formula  case  method  remark  result
hydroxylated m-HfO<sub>2</sub>(-111) slab carrying 2.3 terminal OH, 2.3 bridging OH and 2.3 H<sub>2</sub>O per square nanometre  reaction O-H* + BCl3 → O-BCl2* + HCl (first ligand exchange), calculated in a cell of 1.31 square nanometers  r2SCAN+rVV10  not checked against measurements; other bonds change too  final-state energy with the by-product desorbed, referenced to the isolated reactants -1.78 eV
Ta(110) with 0.8 Cl per nm² on its terrace  etch step *Ta + *Cl → TaCl(g) (the Ta is an adatom, and takes Cl from the terrace), 1.23 nm² cell  rev-vdW-DF2//r2SCAN+rVV10  not checked against measurements; its electronic state is in doubt  reaction energy to the adsorbed products, before desorption 0.45 eV; reaction energy to the adsorbed product in its lowest form found 0.42 eV
dissociation of adsorbed SiH<sub>3</sub>CH<sub>3</sub> into SiH<sub>2</sub>CH<sub>3</sub>* and H* on Si-terminated WSi<sub>2</sub>(112) (tetragonal phase) bearing 4.0 N(CH<sub>3</sub>)<sub>2</sub> per nm²  1.24 nm² of surface per periodic cell  optB88-vdW//rev-vdW-DF2  not checked against measurements  reaction energy for separately adsorbed reactants and products -0.56 eV
reaction Hf(HN(CH3)2)Cp(NH)* → HfCp(NH)* + HN(CH3)2* on Hf/N-terminated HfN(100)  -  r2SCAN+rVV10//rev-vdW-DF2  this method puts whole depositions too far uphill  reaction energy for separately adsorbed reactants and products -0.81 eV
the reaction Al(N(CH3)2)(Me-amd)* → Al(N(CH3)2)* + Me-amd* on Al/Cu-terminated η2-CuAl(001) (axes b < c < a)  Me-amd: N,N'-dimethylacetamidinate  optB88-vdW//rev-vdW-DF2  this method puts whole depositions too far uphill  reaction energy for separately adsorbed reactants and products -0.20 eV
transfer of H from Ta(N(CH<sub>3</sub>)<sub>2</sub>)5(NH<sub>3</sub>)* to the surface, giving Ta(N(CH<sub>3</sub>)<sub>2</sub>)5(NH<sub>2</sub>)* and H*, on N-terminated ε-TaN(10-11)  -  RPBE//rev-vdW-DF2  this method puts whole depositions too far uphill  reaction energy for separately adsorbed reactants and products -0.61 eV
bare (0001) face of hexagonal-phase La<sub>2</sub>O<sub>3</sub>  etch step Cl2(g) → Cl (on 1 La) + Cl (on 2 La and 1 O) (Cl2 breaking its Cl-Cl bond), computational cell spanning 1.20 nm² in the surface plane  rev-vdW-DF2//r2SCAN+rVV10  not checked against measurements; the molecule's bond ends only stretched, and its full parting wasn't followed  ΔE (separated reactants → product) -1.06 eV
bare (101) surface of anatase TiO<sub>2</sub>  reaction ZnEt* → Zn* + Et* (further dissociation; following ZnEt2 → ZnEt* + Et*; the grafted Zn is bonded to two O of the surface), cell cross-section 1.16 nm² parallel to the surface  rev-vdW-DF2//r2SCAN+rVV10  not checked against measurements  net energy change on reaction, ΔE 1.47 eV; best-site reaction energy to the product, among the sites sampled 1.37 eV
the reaction SiCl3N(CH3)2* → SiCl2N(CH3)2* + Cl* on Mo/Si-terminated tetragonal MoSi2(110)  -  rev-vdW-DF2  not checked against measurements  reaction energy for separately adsorbed reactants and products -0.70 eV
clean adatom-covered Si(111)-(2×2) surface  reaction P(SiH3)3(g) → P(SiH3)2* + SiH3* (dissociative adsorption; P(SiH3)2 goes to the Si adatom and SiH3 to the Si rest atom) at an adatom and the nearest rest atom (bare Si and bare Si), cell cross-section 1.54 nm² parallel to the surface  RPBE//r2SCAN+rVV10  not checked against measurements  reaction energy ΔE, separated reactants → product -1.45 eV
SiH<sub>2</sub>(CH<sub>3</sub>)<sub>2</sub>* fragmentation step giving SiH<sub>2</sub>CH<sub>3</sub>* + CH<sub>3</sub>* on an Ni(111) slab  -  RPBE//rev-vdW-DF2  not checked against measurements  reaction energy for separately adsorbed reactants and products -0.71 eV
surface reaction CH<sub>3</sub>OH_ads → CH<sub>3</sub>O_ads + H_ads on Rh(111) with 11.9 × 10¹⁴ cm⁻² of preadsorbed O  1.01 nm² of surface per periodic cell  RPBE//rev-vdW-DF2  not checked against measurements  reaction energy for separately adsorbed reactants and products 1.29 eV
reaction cyclo[CH<sub>2</sub>CH<sub>2</sub>CH<sub>2</sub>CHCH]* → cyclo[CH<sub>2</sub>CH<sub>2</sub>CHCHCH]* + H* on Al-terminated NiAl(100)  -  rev-vdW-DF2  not checked against measurements  reaction energy for separately adsorbed reactants and products -0.34 eV
Cu–CH<sub>3</sub>C(CH<sub>2</sub>)CH<sub>3</sub> bond scission in Cu(CH<sub>3</sub>C(CH<sub>2</sub>)CH<sub>3</sub>)* on the Al/Cu-terminated (101) surface of θ-CuAl<sub>2</sub>, giving Cu* + CH<sub>3</sub>C(CH<sub>2</sub>)CH<sub>3</sub>*  -  rev-vdW-DF2  this method puts whole depositions too far uphill  reaction energy for separately adsorbed reactants and products 0.17 eV
dissociation of adsorbed SiH<sub>2</sub>I<sub>2</sub> into adsorbed SiH<sub>2</sub>I and adsorbed I on the Si-terminated (011) surface of PtSi (b < a < c setting) precovered with 15.8 Si per nm²  1.58 nm² of surface per periodic cell  optB88-vdW//rev-vdW-DF2  not checked against measurements; the surface itself rearranges; the layer rearranges into a lower form than its reference; the search may have missed a lower arrangement of the layer  reaction energy for separately adsorbed reactants and products -1.55 eV
dissociation of adsorbed AlH(CH<sub>3</sub>)<sub>2</sub> into adsorbed Al(CH<sub>3</sub>)<sub>2</sub> and H on CH<sub>2</sub>CHCH<sub>2</sub>-precovered Al/Rh-terminated RhAl(110) (3.0 CH<sub>2</sub>CHCH<sub>2</sub>/nm²)  1.01 nm² of surface per periodic cell  optB88-vdW//rev-vdW-DF2  this method puts whole depositions too far uphill  reaction energy for separately adsorbed reactants and products -0.11 eV